orthorhombic RbU₂O₆ (Imma, No. 74) by HSE06 -> calculated E_g^dir 2.87 eV
monoclinic CaEu(CN₂)Br₂ (Cm, No. 8) by HSE06 -> calculated E_g^dir 3.35 eV